Calculated properties

Pt3PdGe2Si2 [Pm] was studied in r²SCAN, where its density of states within about 0.4 eV of the Fermi energy equals 0.251 states/eV per atom.

Within GGA-PBEsol, the (100) surface of ScGaO3 [C2/m] (18.8 Å film) is found to have an ionisation energy of 6.48 eV.